Computed values

Calculations on the Ta interstitial in β-silicon nitride (spin magnetic moments of 1 and 0 μB in charge states 0 and -1, respectively, metastable in charge state -1) with HISS (remark: one charge is never the lowest (negative U); this method missed its lab check) yield a trap level E$_t$ − E$_v$ (0/1-) of 6.00 eV and a trap depth E$_c$ − E$_t$ (0/1-) of 0.62 eV.
With PBEsol, we obtain for the Ru interstitial in C-type yttrium oxide (at the energy minimum of the migration path) (remark: the supercell may bias an open shell's anisotropy; not checked against measurements) a minimum eigenvalue of the elastic dipole tensor P(q = +1), electron chemical potential at the VBM (positive for a defect that expands the host) of 1.5 eV, a median eigenvalue of P$_{ij}$ for q = +1 and E$_F$ = E$_v$ (positive = lattice expansion) of 7.3 eV and a most positive principal value of the elastic dipole tensor for charge state +1, Fermi level pinned at the VBM (positive for an expansive defect) of 12.4 eV.
With LAK on r²SCAN geometries, we obtain for a Ga atom (bonded to 6 O; 3.81 Å from the defect) at an O vacancy with one H 2.4 Å away (charge -1; as H on metal; the missing O was bonded to 3 Ga; the metals nearest to the vacant site are Ga at 1.4 Å, Zn at 2.0 Å, Ga at 2.3 Å, Zn at 3.0 Å and Ga at 3.2 Å) in amorphous In-Ga-Zn oxide (In:Ga:Zn = 1:2:1) (remark: such values missed their lab check; a learned potential made the glass; metals trap two of the electrons, and in HSE06 such forms are almost never as stable as charge +1) a ⁷¹Ga quadrupolar coupling constant C_Q of 18.5 MHz.
With r2SCAN, we obtain for an O atom (bonded to 2 In and 2 Zn; 3.08 Å from the defect) at interstitial H (charge -1; as a hydroxyl; nearest metals Zn at 2.3 Å, In at 2.6 Å, In at 2.6 Å, Zn at 2.9 Å and In at 3.0 Å) in amorphous In-Ga-Zn-O (In:Ga:Zn = 4:1:1) (remark: such values missed their lab check; a learned potential made the glass; it may ionize in a larger cell; metals trap two of the electrons, and in HSE06 such forms are almost never as stable as charge +1) a ¹⁷O QCC (C_Q) of -2.98 MHz and a quadrupolar asymmetry of 0.51.
Calculations on wurtzite AlN with In on 8.33% of the cation sites and Gd on 8.33% of the cation sites (stress-free, one quasi-random Al40In4Gd4N48 cell, single domain) with r²SCAN+rVV10 (remark: not checked against measurements) yield a stiffness coefficient C11 of 337 GPa, a stiffness coefficient C12 of 137 GPa, a stiffness coefficient C13 of 111 GPa, a stiffness coefficient C33 of 329 GPa and a stiffness coefficient C44 of 96 GPa.
With r²SCAN on HSE06 geometries, we obtain for the Mg–Si complex (Mg$_{\mathrm{Hf}}$–Si$_{\mathrm{Hf}}$) in monoclinic hafnium oxide (charge -1, spin 1/2, about C1 symmetry, nucleus: Mg with 6 O at 2.06 to 2.30 Å, part of the defect, 3.1 Å from the atom with the most spin) (remark: this charge is never the stable one; the isotropic part lacks core polarization) an isotropic part of the ²⁵Mg hyperfine tensor of 0.10 MHz and a ²⁵Mg axial hyperfine parameter b (A∥ = a + 2b) of -0.12 MHz.
With r2SCAN, we obtain for a Zn atom (bonded to 4 O; 3.94 Å from the defect) at an O vacancy (charge 0; the missing O was bonded to 3 Ga and 1 Zn; nearest metals Ga at 1.6 Å, Ga at 1.7 Å, Ga at 2.1 Å, Zn at 2.4 Å and Ga at 3.1 Å) in amorphous Ga-Zn-O with Ga:Zn = 1:2 (remark: such values missed their lab check; a learned potential made the glass) a ⁶⁷Zn quadrupole coupling constant (C_Q) of 23.1 MHz and a quadrupolar asymmetry of 0.41.
Calculations on an O atom (bonded to 1 Ga and 2 Zn at 1.80 to 1.95 Å) (the 3rd highest in coupling of 3 such) in amorphous Ga-Zn-O with Ga:Zn = 1:1 (non-defective cell, melt-quench realization 6) with r²SCAN with semicore states (remark: such values missed their lab check; a learned potential made the glass) yield a ¹⁷O QCC (C_Q) of 4.19 MHz.
Calculations on the etch step *Ta + *OH + HCl(g) + H2O(g) → *Ta-Cl + H2O(g) + H2O(g) (HCl turning OH into H2O, with H2O as the proton's relay) on amorphous Ta2O5 with 4.7 OH per nm² (at a site with one Ta that starts bonded to O at 1.90, O at 1.90, O at 1.90, O at 2.04, O at 2.09 and O at 2.10 Å, 1.27 nm² cell) with r²SCAN+rVV10 (remark: not checked against measurements; a better way to the gas may need less; a higher saddle may lie on the way; one patch of a glass that a learned potential made; the saddle covers only a later part of the step; the surface is metastable, as it has a lower form) yield an overall activation barrier including desorption (largest uphill energy difference from any state to a later one) of 2.00 eV.
Calculations on an O atom (bonded to O, and to Si of the surface) of intact adsorbed O3 on dehydrated amorphous SiO$_2$ with strained, exposed Si sites and 1.4 free OH/nm² (adsorbate coverage of 0.69 per nm²) with r²SCAN+rVV10 (remark: one small patch, and a learned potential made the glass; the surface is metastable, as it has a lower form) yield an interatomic distance between bonded O atoms of 1.46 Å, an O–Si bond length to the surface of 1.75 Å and a perpendicular height above the outermost heavy atom of the adsorbate-free substrate of 0.1 Å.
Calculations on Nb at the coincidence interface of Rh(111) with Ta-terminated WC-type TaN(0001) (one solute atom per 1.00 nm², matched at 16:13 surface cells, rotated by 13.9°, TaN strained by 1.5% and 1.5%) with RPBE (remark: the same calculation in r2SCAN missed its lab check; an idealized interface, with no sites tried inside the TaN; the conductor would break within itself first) yield a Rice-Wang change in work of separation per solute atom, solute on the TaN fracture surface (negative if embrittling) of 2.34 eV.
Calculations on the aqueous cleavage of the Si-N bond of Si(NHSiH3)(NH2)2-NHSiH3 (a cluster model of silicon nitride) by water (helped by NH3) (3 further explicit waters, etchant at 1 mol/L, associative path) with r²SCAN-D4/SMD//B3LYP-D4 (remark: this method missed its lab check) yield a free energy of the pre-reaction complex with respect to the isolated reactants at 25 °C of 17.7 kJ/mol, a first transition-state free energy with respect to infinitely separated reactants (silicon–oxygen bond formation and hydrogen transfer, 25 °C) of 54.7 kJ/mol, a Gibbs free energy of the first intermediate (adduct) relative to the separated reactants at 25 °C of 54.4 kJ/mol, a G(INT2, adduct) − G(separated reactants) at 25 °C of -3.4 kJ/mol, a Gibbs free energy change at 25 °C from the separated reactants to the third transition state (2 H transfers) of 37.4 kJ/mol and a ΔG(separated reactants → adduct IM3) at 25 °C of 25.1 kJ/mol.